initially bare monoclinic ZrO2(-111), after replacing 3.0 O per nm² by S (1.33 nm² cell) was studied in r²SCAN+rVV10, where its mean QTAIM (Bader) atomic charge in the starting surface, surface Zr subsequently bonded to 1 added S equals 2.65 e, its post-modification mean Bader charge of surface Zr bound to 1 added S equals 2.58 e, its d_bb(Zr–O), mean over intact back bonds, before modification, surface Zr bonded to 1 added S equals 2.135 Å and its average length of the unbroken Zr–O back bonds after surface modification, for surface Zr atoms with 1 added S attached equals 2.118 Å. Within r²SCAN+rVV10, a reorganized amorphous SiO2 surface with OH termination after HCl adsorption to a coverage of 1.4 nm⁻² (surface unit cell of 1.45 nm²) (remark: a rebuilt layer, which a real surface needn't reach; one patch of a glass that a learned potential made) is found to have a mean QTAIM (Bader) atomic charge in the starting surface, surface O subsequently bonded to 1 added H of -1.68 e, a post-modification mean Bader charge of surface O bound to 1 added H of -1.45 e, a d_bb(O–Si), mean over intact back bonds, before modification, surface O bonded to 1 added H of 1.626 Å and an average length of the unbroken O–Si back bonds after surface modification, for surface O atoms with 1 added H attached of 1.638 Å. Within r²SCAN+rVV10, 4H-SiC(0001), with one H on each top Si atom, after adsorbing 12.2 H per nm² (0.98 nm² cell) (remark: a rebuilt layer, which a real surface needn't reach; on the hexagonally stacked one of this polytype's two terraces) is found to have a mean Bader charge before the modification, lifted surface Si bonded to 1 H of the added atoms of 2.87 e, a post-modification mean Bader charge, lifted surface Si bonded to 1 added H of 2.27 e, an average pre-modification Si–C bond distance over the unbroken backbonds of lifted surface Si coordinated to 1 added H of 1.879 Å and an average length of the intact Si–C back bonds after surface modification (lifted surface Si bonded to 1 added H) of 1.880 Å. initially bare (10-10)-oriented GaN after a surface uptake of 1.0 × 10¹⁴ HCl/cm² (surface unit cell of 0.99 nm²) was studied in r²SCAN+rVV10, where its mean QTAIM (Bader) atomic charge in the starting surface, surface N subsequently bonded to 1 added H equals -1.59 e, its post-modification mean Bader charge of surface N bound to 1 added H equals -1.49 e, its d_bb(N–Ga), mean over intact back bonds, before modification, surface N bonded to 1 added H equals 1.858 Å and its average length of the unbroken N–Ga back bonds after surface modification, for surface N atoms with 1 added H attached equals 1.940 Å. Within r²SCAN+rVV10, initially bare Al(111), after adsorbing 7.3 H per nm² (0.83 nm² cell) (remark: a rebuilt layer, which a real surface needn't reach) is found to have a mean QTAIM (Bader) atomic charge in the starting surface, surface Al subsequently bonded to 1 added H of 0.01 e, a post-modification mean Bader charge of surface Al bound to 1 added H of 0.43 e, an average initial length of the Al–Al back bonds left unbroken by the modification, for surface Al atoms that bond to 1 added H of 2.834 Å and an avg. Al-Al back bond length, modified surface, intact bonds, surface Al with 1 added H of 2.839 Å. Within r²SCAN+rVV10, Si0.5Ge0.5(100)-(2×1), with one H on each dimer atom, after adsorbing 2.4 HCl per nm² (1.23 nm² cell) (remark: a rebuilt layer, which a real surface needn't reach; one random arrangement of the alloy) is found to have a mean Bader charge before the modification, lifted surface Si bonded to 3 Cl of the added atoms of 0.86 e, a post-modification mean Bader charge, lifted surface Si bonded to 3 added Cl of 2.23 e, an average pre-modification Si–Ge bond distance over the unbroken backbonds of lifted surface Si coordinated to 3 added Cl of 2.444 Å and an average length of the intact Si–Ge back bonds after surface modification (lifted surface Si bonded to 3 added Cl) of 2.356 Å. initially clean Cu(111) after adsorption of 13.7 N atoms per nm² (surface unit cell of 0.66 nm²) was studied in r²SCAN+rVV10 (remark: a rebuilt layer, which a real surface needn't reach), where its mean QTAIM (Bader) atomic charge in the starting surface, surface Cu subsequently bonded to 2 added N equals 0.00 e, its post-modification mean Bader charge of surface Cu bound to 2 added N equals 0.47 e, its average initial length of the Cu–Cu back bonds left unbroken by the modification, for surface Cu atoms that bond to 2 added N equals 2.513 Å and its avg. Cu-Cu back bond length, modified surface, intact bonds, surface Cu with 2 added N equals 2.628 Å. AlN(10-10), with one NH2 on each top Al and one H on each top N, after adsorbing 8.6 HCl per nm² (surface unit cell of 0.93 nm²) was studied in r²SCAN+rVV10, where its mean QTAIM (Bader) atomic charge in the starting surface, surface Al subsequently bonded to 1 added Cl equals 2.51 e, its post-modification mean Bader charge of surface Al bound to 1 added Cl equals 2.50 e, its d_bb(Al–N), mean over intact back bonds, before modification, surface Al bonded to 1 added Cl equals 1.898 Å and its average length of the unbroken Al–N back bonds after surface modification, for surface Al atoms with 1 added Cl attached equals 1.878 Å. partially I-substituted Ge(111):H (one H per top Ge atom, 4.8 H nm⁻² exchanged for I) (surface unit cell of 1.25 nm²) was studied in r²SCAN+rVV10, where its mean QTAIM (Bader) atomic charge in the starting surface, surface Ge subsequently bonded to 1 added I equals 0.31 e, its post-modification mean Bader charge of surface Ge bound to 1 added I equals 0.26 e, its average initial length of the Ge–Ge back bonds left unbroken by the modification, for surface Ge atoms that bond to 1 added I equals 2.438 Å and its avg. Ge-Ge back bond length, modified surface, intact bonds, surface Ge with 1 added I equals 2.441 Å. (0001)-oriented α-Al2O3 with 10.2 HCl/nm² adsorbed on a previously adsorbate-free surface (surface unit cell of 1.37 nm²) was studied in r²SCAN+rVV10 (remark: a rebuilt layer, which a real surface needn't reach), where its mean Bader charge before the modification, lifted surface Al bonded to 4 Cl of the added atoms equals 2.55 e and its post-modification mean Bader charge, lifted surface Al bonded to 4 added Cl equals 2.47 e. Within r²SCAN+rVV10, β-Si3N4(0001) with 6.0 NH2 and 6.0 NH per nm², after adsorbing 5.3 HCl per nm² (surface unit cell of 1.50 nm²) is found to have a mean Bader charge before the modification, lifted surface N bonded to 2 H of the added atoms of -1.57 e and a post-modification mean Bader charge, lifted surface N bonded to 2 added H of -1.13 e. InP(110) slab, initially bare, with H surface coverage of 8.2 atoms per square nanometre (surface unit cell of 1.47 nm²) was studied in r²SCAN+rVV10, where its mean QTAIM (Bader) atomic charge in the starting surface, surface P subsequently bonded to 1 added H equals -0.83 e, its post-modification mean Bader charge of surface P bound to 1 added H equals -0.17 e, its d_bb(P–In), mean over intact back bonds, before modification, surface P bonded to 1 added H equals 2.528 Å and its average length of the unbroken P–In back bonds after surface modification, for surface P atoms with 1 added H attached equals 2.562 Å. originally adsorbate-free amorphous HfO2 following an uptake of 0.8 HCl per nm² (surface unit cell of 1.20 nm²) was studied in r²SCAN+rVV10 (remark: one patch of a glass that a learned potential made), where its mean QTAIM (Bader) atomic charge in the starting surface, surface O subsequently bonded to 1 added H equals -1.26 e, its post-modification mean Bader charge of surface O bound to 1 added H equals -1.31 e, its d_bb(O–Hf), mean over intact back bonds, before modification, surface O bonded to 1 added H equals 1.986 Å and its average length of the unbroken O–Hf back bonds after surface modification, for surface O atoms with 1 added H attached equals 2.174 Å. initially clean Ni(111) after adsorption of 19.2 H atoms per nm² (surface unit cell of 0.62 nm²) was studied in r²SCAN+rVV10, where its mean QTAIM (Bader) atomic charge in the starting surface, surface Ni subsequently bonded to 3 added H equals -0.04 e, its post-modification mean Bader charge of surface Ni bound to 3 added H equals 0.22 e, its average initial length of the Ni–Ni back bonds left unbroken by the modification, for surface Ni atoms that bond to 3 added H equals 2.446 Å and its avg. Ni-Ni back bond length, modified surface, intact bonds, surface Ni with 3 added H equals 2.460 Å. Within r²SCAN+rVV10, fluorinated ZnO(10-10) (wurtzite, rearranged, with F) following O → 2 F substitution at 3.0 sites/nm² (surface unit cell of 1.34 nm²) (remark: a rebuilt layer, which a real surface needn't reach) is found to have a mean QTAIM (Bader) atomic charge in the starting surface, surface Zn subsequently bonded to 1 added F of 1.36 e, a post-modification mean Bader charge of surface Zn bound to 1 added F of 1.39 e, a pre-modification mean length of intact back-bonds to F and O at surface Zn sites that receive 1 added F of 1.999 Å and a ⟨d⟩ after modification (intact back bonds to F and O, surface Zn with 1 added F) of 1.975 Å. Within r²SCAN+rVV10, hydroxylated rutile SnO2(110), with 4.7 terminal OH and 4.7 bridging OH per nm², after adsorbing 6.2 HF per nm² (surface unit cell of 1.29 nm²) (remark: sensitive to the slab's thickness) is found to have a mean Bader charge before the modification, lifted surface O bonded to 2 H of the added atoms of -1.24 e and a post-modification mean Bader charge, lifted surface O bonded to 2 added H of -1.23 e. Br adsorbed on clean Si(100)-p(2×2) with tilted dimers, 3.4 atoms/nm² (surface unit cell of 1.18 nm²) was studied in r²SCAN+rVV10, where its mean QTAIM (Bader) atomic charge in the starting surface, surface Si subsequently bonded to 1 added Br equals -0.02 e, its post-modification mean Bader charge of surface Si bound to 1 added Br equals 0.61 e, its average initial length of the Si–Si back bonds left unbroken by the modification, for surface Si atoms that bond to 1 added Br equals 2.352 Å and its avg. Si-Si back bond length, modified surface, intact bonds, surface Si with 1 added Br equals 2.378 Å. Within r²SCAN+rVV10, initially bare RuAl(110), after adsorbing 16.0 O per nm² (1.00 nm² cell) (remark: a rebuilt layer, which a real surface needn't reach; r2SCAN+rVV10's magnetism here may be an artefact) is found to have a mean Bader charge before the modification, lifted surface Al bonded to 4 O of the added atoms of 2.07 e and a post-modification mean Bader charge, lifted surface Al bonded to 4 added O of 2.57 e. Within r²SCAN+rVV10, originally adsorbate-free amorphous InGaZnO4 following an uptake of 7.7 HBr per nm² (surface unit cell of 1.16 nm²) (remark: a rebuilt layer, which a real surface needn't reach; one patch of a glass that a learned potential made) is found to have a mean QTAIM (Bader) atomic charge in the starting surface, surface O subsequently bonded to 1 added H of -1.25 e, a post-modification mean Bader charge of surface O bound to 1 added H of -1.28 e, a mean length of the intact back bonds to Ga, In, Zn before the modification (surface O bonded to 1 H of the added atoms) of 1.952 Å and a mean length of the intact back bonds to Ga, In, Zn after the modification (surface O bonded to 1 H of the added atoms) of 2.032 Å. Within r²SCAN+rVV10, initially clean Ag(100) after adsorption of 12.0 Br atoms per nm² (surface unit cell of 1.33 nm²) (remark: a rebuilt layer, which a real surface needn't reach) is found to have a mean QTAIM (Bader) atomic charge in the starting surface, surface Ag subsequently bonded to 1 added Br of 0.01 e, a post-modification mean Bader charge of surface Ag bound to 1 added Br of 0.11 e, an average initial length of the Ag–Ag back bonds left unbroken by the modification, for surface Ag atoms that bond to 1 added Br of 2.879 Å and an avg. Ag-Ag back bond length, modified surface, intact bonds, surface Ag with 1 added Br of 2.878 Å. HCl-modified β-Ga2O3(010) (1.5 HCl nm⁻² adsorbed, hydroxylated starting surface with terminal/bridging OH = 5.8/5.8 nm⁻²) (surface unit cell of 1.37 nm²) was studied in r²SCAN+rVV10, where its mean QTAIM (Bader) atomic charge in the starting surface, surface Ga subsequently bonded to 1 added Cl equals 2.00 e, its post-modification mean Bader charge of surface Ga bound to 1 added Cl equals 1.93 e, its d_bb(Ga–O), mean over intact back bonds, before modification, surface Ga bonded to 1 added Cl equals 1.939 Å and its average length of the unbroken Ga–O back bonds after surface modification, for surface Ga atoms with 1 added Cl attached equals 1.934 Å. the previously bare (111) facet of bixbyite-phase In2O3 on which O atoms at an areal density of 5.1 nm⁻² have each been replaced with 2 Br (surface unit cell of 1.78 nm²) was studied in r²SCAN+rVV10 (remark: a rebuilt layer, which a real surface needn't reach), where its mean QTAIM (Bader) atomic charge in the starting surface, surface In subsequently bonded to 1 added Br equals 1.92 e, its post-modification mean Bader charge of surface In bound to 1 added Br equals 1.90 e, its d_bb(In–O), mean over intact back bonds, before modification, surface In bonded to 1 added Br equals 2.177 Å and its average length of the unbroken In–O back bonds after surface modification, for surface In atoms with 1 added Br attached equals 2.167 Å. initially bare NiSi(010), in the setting Pnma, whose b is the shortest axis, after adsorbing 10.6 F per nm² (1.13 nm² cell) was studied in r²SCAN+rVV10 (remark: a rebuilt layer, which a real surface needn't reach; the starting surface has a lower form), where its mean QTAIM (Bader) atomic charge in the starting surface, surface Si subsequently bonded to 1 added F equals 0.29 e, its post-modification mean Bader charge of surface Si bound to 1 added F equals 1.30 e, its pre-modification mean length of intact back-bonds to Ni and Si at surface Si sites that receive 1 added F equals 2.372 Å and its average length of intact back bonds to Ni and Si after modification, for surface Si bonded to 1 added F equals 2.311 Å. initially bare cubic TaN(100), after replacing 10.4 N per nm² by O (surface unit cell of 0.77 nm²) was studied in r²SCAN+rVV10 (remark: a rebuilt layer, which a real surface needn't reach; the starting surface has a lower form), where its mean QTAIM (Bader) atomic charge in the starting surface, surface Ta subsequently bonded to 2 added O equals 1.90 e, its post-modification mean Bader charge of surface Ta bound to 2 added O equals 2.02 e, its d_bb(Ta–N), mean over intact back bonds, before modification, surface Ta bonded to 2 added O equals 2.219 Å and its average length of the unbroken Ta–N back bonds after surface modification, for surface Ta atoms with 2 added O attached equals 2.154 Å.